Crystal; Case; Method; Remark; Result
perovskite superlattice with SrTiO3 and SrZrO3 layered parallel to the (001) plane; 1:3 layering, zero stress, Pc, pc axes labelled a ≤ b; PBEsol on r²SCAN+rVV10 geometries; not checked against measurements; "mean Born effective charge Z*_aa of Zr 5.96 e; ⟨Z*_bb⟩ of Zr 5.96 e; average Born effective charge of Zr along the c axis 6.15 e; mean Born effective charge Z*_aa of O -2.78 e; ⟨Z*_bb⟩ of O -2.78 e; average Born effective charge of O along the c axis -2.85 e"
single Ni atom adsorbed on Al(111) at a biaxial strain of −3%; -; transition-state theory on r²SCAN+rVV10; "not checked against measurements; only a scale, as the barrier is under 3 kT"; "hopping rate per path in the easiest direction at 25 °C 6.6e+11 s⁻¹; hopping rate per path in the easiest direction at 100 °C 9e+11 s⁻¹; hopping rate per path in the easiest direction at 250 °C 1.3e+12 s⁻¹; hopping rate per path in the easiest direction at 400 °C 1.6e+12 s⁻¹"